DFT results

Within RPBE//r2SCAN+rVV10, the reaction Ru(chd)(CO)3 → Ru(CO)3* + chd* (Ru(chd)(CO)3 = tricarbonyl(1,3-cyclohexadiene)ruthenium) on bare Mo(110) (1.12 nm² cell) (remark: not checked against measurements) is found to have a reaction energy (from the separated reactants to the adsorbed products, with the surface annealed) of -2.62 eV.
the reaction H2O* + O* → 2 OH* on Ni-terminated δ-Ni2Si(100) (axes b < a < c) was studied in RPBE//rev-vdW-DF2 (remark: not checked against measurements), where its reaction energy (each species adsorbed separately) equals -0.24 eV.
The reaction [C3H7O]* + HfCl4 → Cl* + [C3H7O]HfCl3 at a full inhibitor layer of isopropanol (bound by iPrOH → C3H7O* + ½ H2; 3.8 per nm²) on clean Ru(0001) (1.57 nm² cell) was studied in r2SCAN+rVV10 (remark: not checked against measurements; the separated products may be too high), where its reaction energy (from the separated reactants to the separated products) equals -0.37 eV.
The reaction OH* + OctPO3H2 → C8H18O3P* + H2O (OctPO3H2 = octylphosphonic acid) on amorphous SiO2 with 4.1 OH/nm² (2.90 nm² cell) was studied in HSE06-D3(BJ)//r2SCAN+rVV10 (remark: not checked against measurements; one patch of a glass that a learned potential made; the slab has a lower form), where its reaction energy (from the separated reactants to the adsorbed products) equals -1.41 eV, its reaction energy (from the separated reactants to the separated products) equals -1.31 eV and its desorption energy of the gaseous product equals 0.09 eV.
Within rev-vdW-DF2//r2SCAN+rVV10, the reaction [C4H12NSi]* + Mo(NMe2)4 → NMe2* + [C4H12NSi]Mo(NMe2)3* (Mo(NMe2)4 = tetrakis(dimethylamido)molybdenum) at a full inhibitor layer of bis(dimethylamino)dimethylsilane (bound by SiMe2(NMe2)2 → SiC4H12N* + C2H6N*; 1.1 per nm²) on pristine TiN(100) (1.78 nm² cell) (remark: not checked against measurements; its electronic state is in doubt) is found to have a reaction energy (from the separated reactants to the adsorbed products) of 1.10 eV.
the reaction Sc(MeCp)2* → Sc(cyclo[C(CH2)CHCHCHCH])(MeCp)* + H* on Sc/Si-terminated ScSi(010) (axes c < a < b) was studied in r2SCAN+rVV10//rev-vdW-DF2 (remark: this method puts whole depositions too far uphill), where its reaction energy (each species adsorbed separately) equals 0.05 eV.
The reaction SiMe3(NMe2) → C5H14NSi* + H* (by C-H scission; SiMe3(NMe2) = (dimethylamino)trimethylsilane) on clean W(110) (1.13 nm² cell) was studied in r2SCAN+rVV10 (remark: not checked against measurements), where its reaction energy (from the separated reactants to the adsorbed products, with the surface annealed) equals -2.61 eV.
The reaction Hf(NMe2)4 → HfC8H24N4(H)* (in which the surface's O-H bond parts, with what it took from the surface in brackets; Hf(NMe2)4 = tetrakis(dimethylamido)hafnium) at a full inhibitor layer of methoxytrimethylsilane (bound by SiMe3(OMe) + H* → SiC3H9* + CH4O; 2.5 per nm²) on amorphous HfO2 with 6.7 OH/nm² (1.19 nm² cell) was studied in ωB97M-V//r2SCAN+rVV10 (remark: not checked against measurements; a product has no bond to the surface, and might desorb; one patch of a glass that a learned potential made), where its reaction energy (from the separated reactants to the adsorbed products) equals -0.90 eV.
Within rev-vdW-DF2//r2SCAN+rVV10, the reaction [C6H5S]* + Ru(EtCp)2 → EtCp* + [C6H5S]Ru(EtCp) (Ru(EtCp)2 = bis(ethylcyclopentadienyl)ruthenium) at a full inhibitor layer of benzenethiol (bound by PhSH → C6H5S* + ½ H2; 5.4 per nm²), less one molecule per cell, on clean Cu(111) (1.48 nm² cell) (remark: not checked against measurements; the separated products may be too high) is found to have a reaction energy (from the separated reactants to the separated products) of 2.33 eV.
Within RPBE//r2SCAN+rVV10, the reaction Si2H6(g) + Cl* → SiH3* + SiH3Cl(g) (exchange with a surface group; the two bonds swap partners) at a surface Si atom on Cl-covered Si(111) (1.15 nm² cell) (remark: not checked against measurements) is found to have a reaction energy (from the separated reactants to the separated products) of -0.03 eV.
Within RPBE//rev-vdW-DF2, CH3NH2* dissociation to CH3NH* and H* on NiSi(010) with mixed Ni/Si termination (indexed with b < a < c) (remark: not checked against measurements) is found to have a reaction energy (each species adsorbed separately) of -0.14 eV.
Within rev-vdW-DF2, the reaction W(CH2)(CH3)* → W(CH3)* + CH2* on Si-terminated tetragonal WSi2(112) (remark: this method puts whole depositions too far uphill; the surface itself rearranges) is found to have a reaction energy (each species adsorbed separately) of 0.13 eV.
Within rev-vdW-DF2, the reaction TaCl5* + SiH3* → TaCl4* + SiH3Cl* on Si-terminated TaSi2(10-12) (remark: this method puts whole depositions too far uphill) is found to have a reaction energy (each species adsorbed separately) of 0.10 eV.
Within rev-vdW-DF2, the reaction HN(CH3)2* → N(CH3)2* + H* on Si-terminated tetragonal MoSi2(112) precovered with 14.5 Si per nm² (1.24 nm² cell) (remark: not checked against measurements; the surface itself rearranges; the layer rearranges into a higher form than its reference, and a lower one may exist; the layer is metastable) is found to have a reaction energy (each species adsorbed separately) of -0.52 eV.
Within ωB97M-V//r2SCAN+rVV10, the ligand transfer F* + Si(CH3)4 → CH3* + SiF(CH3)3, which hands CH3 to a top Al atom (originally bonded to 3 O and 3 F) on fluorinated alpha-Al2O3(0001), 15.3 F/nm² (1.37 nm² cell) (remark: not checked against measurements; a surface atom is also pulled from its site) is found to have a reaction energy (from the separated reactants to the adsorbed products, before desorption) of 1.68 eV.
The reaction Si-N + NH3 → Si-NH2 + H-N of one molecule with one Si-N bond in vitreous Si4O5N2 (at one 1.84 Å bond picked for a low transition state and for a low product, with the attacked Si bonded to 3 O and 1 N, and the leaving N to 3 Si at angles of 110° and 142° to the bond) was studied in r2SCAN on r2SCAN+rVV10 geometries (remark: the same calculation in r2SCAN+rVV10 missed its lab check on reaction energies; a learned potential made the glass; the molecule falls apart with no barrier), where its reaction energy (from the free gas and the empty glass, negative if favourable) equals -1.66 eV.